{"formula": "Si-for-Co substitution at the CSL interface of B20 CoSi(001) and TiN(111) (Ti-terminated)", "case": "Γ = 1/1.15 nm⁻² (antisite atoms), 6:15 surface-cell registry, azimuthal rotation 0°, TiN strained 1.5% and -2.4%", "xc": "r2SCAN", "remark": "not checked against measurements; an idealized interface, with no sites tried inside the TiN; the host has moments that may be an artifact; the interface was relaxed in a higher electronic state; the conductor would break within itself first", "free-surface segregation energy from a substitutional site in bulk CoSi (negative if bound) (antisite atom on the TiN fracture surface) [eV]": -2.45}